DFT results

Task: estimate the r2SCAN on HSE06 geometries result for the complex formed by C substituting for O and S substituting for O (CO–SO) in monoclinic HfO2 (space group P21/c) (charge -1, spin 1/2, on the O site with 4 Hf at a mean 2.20 Å and the O site with 3 Hf at a mean 2.08 Å, about C1 symmetry, nucleus: Hf with 6 O at 2.08 to 2.31 Å and 1 C at 2.17 Å, 2.17 Å from the atom with the most spin) (remark: this charge is never the stable one).
Answer: integrated spin magnetization in the atom's Voronoi volume 0.092 electrons